When wurtzite-derived Zn₂PN₃ (-1% strain applied along the [100] axis) is calculated with DFT (LDA), the energy difference ΔE with respect to the unstrained lattice is 0.906 meV per atom and the uniaxial stress σ (positive in tension) is -2.872 GPa.
When TlKS₃ (Cmc2₁, #36) (under +1.12% shear between [001] and [010]) is calculated with DFT-r2SCAN, the energy difference ΔE with respect to the unstrained lattice is 0.089 meV per atom and the shear stress is 0.095 GPa.
When NiBa₃O₄ (R-3c, #167) (+2.4% strain applied along the [11-20] axis) is calculated with MACE-MPA-0+D3(BJ) (machine-learned potential), the energy difference ΔE with respect to the unstrained lattice is 2.999 meV per atom and the uniaxial stress σ (positive in tension) is 2.035 GPa.
When half-Heusler SnRhTa ((001) in-plane biaxial strain of +1.5%) is calculated with PET-MAD-S 1.6 (machine-learned potential), the energy difference ΔE with respect to the unstrained lattice is 7.172 meV per atom and the average in-plane stress (tensile positive) is 3.940 GPa.
We ran DFT-r2SCAN on TaAlPb₂O₆ (Fm-3m, #225) ((001) in-plane biaxial strain of -2%) and found that its energy difference ΔE with respect to the unstrained lattice is 10.38 meV per atom and its average in-plane stress (tensile positive) is -6.879 GPa.
When MgCdSe2 (P-4m2) (+1.5% biaxial strain in the (100) plane, other dimensions held) is calculated with DFT-r2SCAN, the energy difference ΔE with respect to the unstrained lattice is 4.302 meV per atom and the average in-plane stress (tensile positive) is 1.617 GPa.
When RbNa2SbO4 (I-42m) (+2% biaxial strain in the (001) plane) is calculated with r2SCAN+D3(BJ), the energy difference ΔE with respect to the unstrained lattice is 4.079 meV per atom and the average in-plane stress (tensile positive) is 1.946 GPa.
We ran PET-MAD-S 1.6 (machine-learned potential) on SrClBr (R-3m, #166) ((11-20) in-plane biaxial strain of +0.5%) and found that its energy difference ΔE with respect to the unstrained lattice is 0.211 meV per atom and its average in-plane stress (tensile positive) is 0.223 GPa.
When gallium(II) sulfide (Pnnm, #58) (-1% strain applied along the [100] axis) is calculated with SevenNet-l3i5 (machine-learned potential), the energy difference ΔE with respect to the unstrained lattice is 0.107 meV per atom and the uniaxial stress σ (positive in tension) is -0.167 GPa.
We ran PET-OMat-S (machine-learned potential) on InCu₅ (C2/m, #12) ((001) in-plane biaxial strain of +3%) and found that its energy difference ΔE with respect to the unstrained lattice is 12.60 meV per atom and its average in-plane stress (tensile positive) is 4.600 GPa.
When YBi3O4Se2 (Amm2) (+1% biaxial strain in the (001) plane) is calculated with DFT-r2SCAN, the energy difference ΔE with respect to the unstrained lattice is 2.534 meV per atom and the average in-plane stress (tensile positive) is 2.131 GPa.
When AlGaNP (R3m, #160) ((0001) in-plane biaxial strain of +1%) is calculated with DFT (LDA), the energy difference ΔE with respect to the unstrained lattice is 2.014 meV per atom and the average in-plane stress (tensile positive) is 2.220 GPa.
When MgAl2O4 spinel (Fd-3m) (-1.5% uniaxial strain along [111]) is calculated with DFT-PBEsol, the energy difference ΔE with respect to the unstrained lattice is 2.448 meV per atom and the uniaxial stress σ (positive in tension) is -5.210 GPa.
When Al₂Ga₂InAs₅ (I-4m2, #119) (-1.5% strain applied along the [110] axis) is calculated with SevenNet-0 (machine-learned potential), the energy difference ΔE with respect to the unstrained lattice is 0.897 meV per atom and the uniaxial stress σ (positive in tension) is -0.769 GPa.
We ran DFT-HSE06 on Hf₂Ge (I4/mcm, #140) (+4.5% strain along [100], no Poisson relaxation) and found that its energy difference ΔE with respect to the unstrained lattice is 28.73 meV per atom and its uniaxial stress σ (positive in tension) is 10.34 GPa.
When Li₃Cl₂At (Imm2, #44) ((001) in-plane biaxial strain of +1.2%) is calculated with rev-vdW-DF2, the energy difference ΔE with respect to the unstrained lattice is 0.210 meV per atom and the average in-plane stress (tensile positive) is 0.093 GPa.
When Ge₃Si₇ (R3m, #160) ((0001) in-plane biaxial strain of -0.75%) is calculated with MACE-MPA-0 (machine-learned potential), the energy difference ΔE with respect to the unstrained lattice is 1.399 meV per atom and the average in-plane stress (tensile positive) is -1.425 GPa.
When SnGeO₄ (I-4m2, #119) ((001) in-plane biaxial strain of -1.6%) is calculated with SG4, the energy difference ΔE with respect to the unstrained lattice is 5.019 meV per atom and the average in-plane stress (tensile positive) is -3.938 GPa.
When AlGaMgSeS₂Te (P1, #1) ((001) in-plane biaxial strain of +0.8%) is calculated with PET-OMat-S+D3(BJ) (machine-learned potential), the energy difference ΔE with respect to the unstrained lattice is 0.343 meV per atom and the average in-plane stress (tensile positive) is 0.288 GPa.
When SnAl₂Se (I-42d, #122) ((110) in-plane biaxial strain of +2%) is calculated with DFT-r2SCAN, the energy difference ΔE with respect to the unstrained lattice is 7.268 meV per atom and the average in-plane stress (tensile positive) is 2.110 GPa.
When MoZnN₂ (P6₃/mmc, #194) ((10-10) in-plane biaxial strain of +1.5%) is calculated with DFT (LDA), the energy difference ΔE with respect to the unstrained lattice is 7.174 meV per atom and the average in-plane stress (tensile positive) is 7.741 GPa.
We ran DFT-PBEsol on zinc telluride (P6₄22, #181) (+1.5% strain applied along the [0001] axis) and found that its energy difference ΔE with respect to the unstrained lattice is 1.188 meV per atom and its uniaxial stress σ (positive in tension) is 1.019 GPa.
When stannite HgCu₂GeS₄ (I-42m, #121) (-0.75% strain applied along the [110] axis) is calculated with DFT-r2SCAN, the energy difference ΔE with respect to the unstrained lattice is 0.305 meV per atom and the uniaxial stress σ (positive in tension) is -0.659 GPa.
We ran DFT-PBEsol on lithium peroxide (P-62m, #189) (+3% strain applied along the [1-100] axis) and found that its energy difference ΔE with respect to the unstrained lattice is 2.969 meV per atom and its uniaxial stress σ (positive in tension) is 4.420 GPa.